DFT results

| formula | case | functional | remark | energy relative to the bulk monoclinic (P21/c) phase and free H2O at 0 K [meV per cation] |
|---|---|---|---|---|
| unsupported 8-cation-layer HfO$_2$ (112) slab cleaved from the tetragonal P42/nmc phase | indexed on a 3.6 × 3.6 × 5.2 Å cell, with 4 H2O taken up on each face per 36 Å² cell | LDA on r2SCAN+rVV10 geometries | not checked against measurements; it may have no barrier to the lower form; only metastable | -172.1 |
| slab model of the monoclinic ZrO$_2$ ($\bar{1}$11) surface (P21/c, free-standing, 5 cation layers) | with 1 H2O taken up on each face per 44 Å² cell | PBEsol on r2SCAN+rVV10 geometries | not checked against measurements | 168.5 |
| unsupported 5-cation-layer Hf$_{0.5}$Zr$_{0.5}$O$_2$ (101) slab cleaved from the tetragonal P42/nmc phase | indexed on a 3.6 × 3.6 × 5.2 Å cell, Hf and Zr in alternate planes, with 2 H2O taken up on each face per 45 Å² cell | LDA on r2SCAN+rVV10 geometries | not checked against measurements; it may have no barrier to the lower form; only metastable | 155.5 |